Calculations on a neutral Pb vacancy defect (site 2 of 3) in SnTi2Pb3O9 (Pm) (30-atom supercell, referenced to the pure elements) with PBEsol yield an energy of formation of 4.04 eV.
With PBEsol, we obtain for a neutral Ta vacancy defect in Ta2BaLi2O7 (I4/mmm) (24-atom supercell, referenced to the pure elements) an energy of formation of 17.84 eV.